Calculated properties

derived from the RPA on the volume (on r2SCAN's orbitals) run on Ru3Si (P4/mmm, tetragonal) finished: density calculated in the random-phase approximation = 10.47 g/cm3
derived from the RPA on the volume (on r2SCAN's orbitals) run on PtAlO2 (R-3m) finished: density calculated in the random-phase approximation = 10.08 g/cm3
derived from the RPA on the volume (on r2SCAN's orbitals) run on Re2Ru3Ir7 (Amm2, orthorhombic) finished: density calculated in the random-phase approximation = 19.79 g/cm3
derived from the RPA on the volume (on r2SCAN's orbitals) run on Co2IrB (Cmcm, orthorhombic) finished: density calculated in the random-phase approximation = 12.75 g/cm3
derived from the RPA on the volume (on r2SCAN's orbitals) run on TiVSi4 (P6422) finished: density calculated in the random-phase approximation = 4.35 g/cm3
derived from the RPA on the volume (on r2SCAN's orbitals) run on Ir2MnSn (P4/mmm) finished: density calculated in the random-phase approximation = 14.94 g/cm3